1. 3C-SiC in F-43m, Pt$_{\mathrm{Si}}$ defect, 3C polytype, charge -1, spin 3/2, about Td symmetry, nucleus: Si with 4 C at 1.87 to 1.89 Å, 6.17 Å from the atom with the most spin, mean of 12 alike: DD-PBE0 on HSE06 geometries spin density integrated over the atom's Voronoi cell 0.005 electrons
2. zircon-type HfSiO$_{4}$, P$_{\mathrm{Si}}$–B$_{\mathrm{Si}}$ pair, charge +1, spin 1/2, about Cs symmetry, nucleus: Hf with 8 O at 2.07 to 2.34 Å, 3.91 Å from the atom with the most spin: DFT-HSE06 spin density integrated over the atom's Voronoi cell 0.000 electrons
3. cubic GaP, V$_{\mathrm{P}}$–Mg$_{\mathrm{Ga}}$ pair, charge +1, spin 1/2, about C3v symmetry, nucleus: P with 4 Ga at 2.36 to 2.37 Å, 5.78 Å from the atom with the most spin, mean of 3 alike: DD-PBE0 on HSE06 geometries (remark: this charge is never the stable one) spin density integrated over the atom's Voronoi cell 0.007 electrons
4. hexagonal La$_{2}$O$_{3}$ in P-3m1, Ge$_{\mathrm{La}}$ defect, charge -2, spin 1/2, about C1 symmetry, nucleus: La with 7 O at 2.34 to 2.88 Å and 1 Ge at 3.25 Å, 3.25 Å from the atom with the most spin: DFT-HSE06 (remark: this charge is never the stable one) spin density integrated over the atom's Voronoi cell 0.014 electrons, N$_{d}$↑ − N$_{d}$↓ in the atom's PAW sphere 0.004 electrons, f-electron spin density integrated over the atomic PAW sphere 0.003 electrons
5. HfO$_{2}$ in Pca2$_{1}$, O$_{\mathrm{i}}$–Si$_{\mathrm{Hf}}$ pair, charge -1, spin 1/2, about C1 symmetry, nucleus: Si with 6 O at 1.75 to 2.00 Å, part of the defect, 1.76 Å from the atom with the most spin: DD-PBE0 on HSE06 geometries (remark: this charge is never the stable one; the electron may be partly the host's own) spin density integrated over the atom's Voronoi cell -0.002 electrons
6. cassiterite (SnO$_{2}$), Zn$_{\mathrm{Sn}}$–N$_{\mathrm{O}}$ pair, charge 0, spin 1/2, about C1 symmetry, nucleus: N with 1 O at 1.34 Å and 2 Sn at 2.16 to 2.17 Å, part of the defect and with the most spin: r²SCAN on HSE06 geometries spin density integrated over the atom's Voronoi cell 0.674 electrons
7. Si-I, Te$_{\mathrm{Si}}$–Al$_{\mathrm{Si}}$ pair, charge 0, spin 1/2, about C3v symmetry, nucleus: Si with 4 Si at 2.35 to 2.36 Å, 3.64 Å from the atom with the most spin, mean of 6 alike: DFT-HSE06 (remark: the cell is far too small for this state) spin density integrated over the atom's Voronoi cell 0.011 electrons, spin-up minus spin-down s occupation in the atom's PAW sphere 0.001 electrons, N$_{d}$↑ − N$_{d}$↓ in the atom's PAW sphere 0.001 electrons
8. zinc blende InP in F-43m, V$_{\mathrm{P}}$–Si$_{\mathrm{In}}$ pair, charge +1, spin 1/2, about Cs symmetry, nucleus: P with 4 In at 2.55 to 2.57 Å, 6.27 Å from the atom with the most spin: r²SCAN on HSE06 geometries spin density integrated over the atom's Voronoi cell 0.020 electrons
9. ordered Hf$_{0.5}$Zr$_{0.5}$O$_{2}$ in Pc, F$_{\mathrm{O}}$–Al$_{\mathrm{Hf}}$ pair, polar orthorhombic phase, Hf and Zr in alternate (001) planes, charge -1, spin 1/2, on the O site with 2 Hf and 1 Zr at a mean 2.11 Å, about C1 symmetry, nucleus: F with 1 Al at 1.93 Å, 1 Hf at 2.40 Å and 1 Zr at 2.56 Å, part of the defect, 2.56 Å from the atom with the most spin: PBEsol on HSE06 geometries spin density integrated over the atom's Voronoi cell 0.007 electrons
10. cubic GaAs, O$_{\mathrm{As}}$–N$_{\mathrm{As}}$ pair, charge 0, spin 1/2, about Cs symmetry, nucleus: As with 4 Ga at 2.45 to 2.46 Å, 6.28 Å from the atom with the most spin, mean of 2 alike: DFT-HSE06 (remark: this charge is never the stable one) spin density integrated over the atom's Voronoi cell 0.015 electrons, spin-up minus spin-down s occupation in the atom's PAW sphere 0.002 electrons, spin-up minus spin-down p occupation in the atom's PAW sphere 0.007 electrons
11. α-Al$_{2}$O$_{3}$, V$_{\mathrm{O}}$–Hf$_{\mathrm{Al}}$ pair, charge -2, spin 1/2, about C1 symmetry, nucleus: Al with 6 O at 1.79 to 2.00 Å, 3.0 Å from the atom with the most spin: PBEsol on HSE06 geometries spin density integrated over the atom's Voronoi cell 0.005 electrons
12. β-Si$_{3}$N$_{4}$ in P6$_{3}$/m, Si$_{\mathrm{N}}$–Si$_{\mathrm{N}}$ pair, charge -1, spin 1/2, on the N site with 3 Si at a mean 1.73 Å and the N site with 3 Si at a mean 1.73 Å, about C1 symmetry, nucleus: Si with 4 N at 1.72 to 1.80 Å, 2.7 Å from the atom with the most spin: PBEsol on HSE06 geometries (remark: this charge is never the stable one) spin density integrated over the atom's Voronoi cell 0.137 electrons